First-principles data

Compound	Symmetry	Case	Method	Remark	Result
cobalt disilicide	Fm$\bar{3}$m, no. 225	beryllium diffusion by exchange with a vacancy, on Si's site, paired with a vacancy of Si, rich limits set by the pure elements or spontaneous vacancies, ignoring other compounds	optB86b-vdW on r²SCAN geometries	the same calculation in r2SCAN missed its lab check; an upper bound; diffusion in real samples may be far faster	activation energy of diffusion with equilibrium vacancies (Co-rich) 2.99 eV; activation energy of diffusion with equilibrium vacancies (Si-rich) 3.66 eV
trimolybdenum silicide	Pm$\bar{3}$n, no. 223	zinc diffusion by exchange with a vacancy, on Mo's site, paired with a vacancy of Mo, rich limits set by the pure elements or spontaneous vacancies, ignoring other compounds	PBEsol on r²SCAN geometries	the same calculation in r2SCAN missed its lab check; an upper bound; diffusion in real samples may be far faster	activation energy of diffusion with equilibrium vacancies (Mo-rich) 4.15 eV; activation energy of diffusion with equilibrium vacancies (Si-rich) 3.66 eV
Zr	P63/mmc	Re migration by the vacancy mechanism, on Zr's site, paired with a vacancy of Zr	RPBE on r²SCAN geometries	the same calculation in r2SCAN missed its lab check on differences between solutes	activation energy of diffusion with equilibrium vacancies 2.78 eV; activation energy of diffusion at a fixed vacancy concentration 0.72 eV
zirconium mononitride	Fm$\bar{3}$m, no. 225	indium diffusion by exchange with a vacancy, on N's site, paired with a vacancy of N, rich limits set by the pure elements or spontaneous vacancies, ignoring other compounds	RPBE on r²SCAN geometries	the same calculation in r2SCAN missed its lab check; diffusion in real samples may be far faster	activation energy of diffusion with equilibrium vacancies (Zr-rich) 2.71 eV; activation energy of diffusion with equilibrium vacancies (N-rich) 4.68 eV
RuTi	Pm-3m	In migration by the vacancy mechanism, on Ru's site, paired with a vacancy of Ru, rich limits set by the pure elements or spontaneous vacancies, ignoring other compounds	r²SCAN	this method missed its lab check; a structure wasn't relaxed in its final electronic state; an upper bound; diffusion in real samples may be far faster	activation energy of diffusion with equilibrium vacancies (Ru-rich) 7.01 eV; activation energy of diffusion with equilibrium vacancies (Ti-rich) 5.32 eV
RuSi	Pm-3m	Ge migration by the vacancy mechanism, on Ru's site, paired with a vacancy of Ru, rich limits set by the pure elements or spontaneous vacancies, ignoring other compounds	RPBE on r²SCAN geometries	the same calculation in r2SCAN missed its lab check; may not be converged with the cell's size; an upper bound; diffusion in real samples may be far faster	activation energy of diffusion with equilibrium vacancies (Ru-rich) 3.64 eV; activation energy of diffusion with equilibrium vacancies (Si-rich) 3.17 eV
rhodium aluminide	Pm$\bar{3}$m, no. 221	nickel diffusion by exchange with a vacancy, on Al's site, paired with a vacancy of Al, rich limits set by the pure elements or spontaneous vacancies, ignoring other compounds	optB86b-vdW on r²SCAN geometries	the same calculation in r2SCAN missed its lab check; diffusion in real samples may be far faster	activation energy of diffusion with equilibrium vacancies (Rh-rich) 2.89 eV; activation energy of diffusion with equilibrium vacancies (Al-rich) 4.62 eV
molybdenum phosphide	P$\bar{6}$m2, no. 187	osmium diffusion by exchange with a vacancy, on P's site, paired with a vacancy of P, rich limits set by the pure elements or spontaneous vacancies, ignoring other compounds	optB86b-vdW on r²SCAN geometries	the same calculation in r2SCAN missed its lab check; an upper bound; diffusion in real samples may be far faster	activation energy of diffusion with equilibrium vacancies (Mo-rich) 3.06 eV; activation energy of diffusion with equilibrium vacancies (P-rich) 4.43 eV